Computed values

formula	system	method	energy relative to the bcc structure [meV/atom]
bcc sodium	started as I-43d	PET-OMAD-S (machine-learned potential)	0.00